{"compound": "rhombohedral BaAg2Zn", "space_group": "R-3m", "method": "DFT (r2SCAN)", "D_calc [g/cc]": 6.59, "signed distance to the hull of all other phases (positive above) [meV per atom]": 45, "atomisation energy per atom [eV atom⁻¹]": 2.53, "density of states at the Fermi level [per eV per atom]": 0.49}
{"compound": "trigonal ordered K1.5Na0.5SO4", "space_group": "P-3m1", "method": "r2SCAN+rVV10", "D_calc [g/cc]": 2.80, "signed distance to the hull of all other phases (positive above) [meV per atom]": -5, "atomisation energy per atom [eV atom⁻¹]": 4.43, "measured": "density 2.7 g/cm³ (glaserite (aphthitalite))"}